First-principles data

Formula	Space group	Theory	Result
La₄Te₂SeS₅	P1, #1	r²SCAN	density 5.570 g/cm³; mean distance to the nearest neighbour 2.788 Å; lattice constant a 4.266 Å; lattice constant b 8.536 Å; lattice constant c 8.600 Å; mean distance from Se to its nearest neighbour 2.311 Å
SrCsTeF	P4/nmm, #129	PBEsol	density 5.022 g/cm³; mean distance to the nearest neighbour 3.018 Å; lattice constant a 4.798 Å; lattice constant c 10.54 Å; mean distance from Sr to its 4 nearest neighbours 2.573 Å
barium lead strontium oxide (Ba₂PbSrO₄)	Cmmm, #65	HSE06	density 6.806 g/cm³; mean distance to the nearest neighbour 2.657 Å; lattice constant a 7.606 Å; lattice constant b 10.69 Å; lattice constant c 3.800 Å; mean distance from Ba to its 6 nearest neighbours 2.684 Å
intermetallic TaNiAl₆	C2, #5	r²SCAN	density 5.597 g/cm³; mean distance to the nearest neighbour 2.638 Å; lattice constant a 8.879 Å; lattice constant b 11.79 Å; lattice constant c 7.531 Å; β of the conventional cell 115.0 °